{"compound": "Rh", "space_group": "Fm-3m", "system": "substitutional Ru on the Rh site at the maximum of the generalized stacking fault energy (GSFE) curve for 1/6[11-2] slip on the (111) plane", "method": "PBEsol on r2SCAN geometries", "remark": "not checked against measurements", "segregation energy (on the site nearest the fault plane, negative if bound) [eV]": 0.067, "segregation energy (on the lowest site near the fault, negative if bound) [eV]": -0.040}
{"compound": "the reaction SiH3CH3* → CH3* + SiH3* on Si-terminated PtSi(011) (axes b < a < c)", "method": "RPBE//rev-vdW-DF2", "remark": "the reactant is unbound in this method, so this means little", "activation barrier from the adsorbed reactant [eV]": 1.54}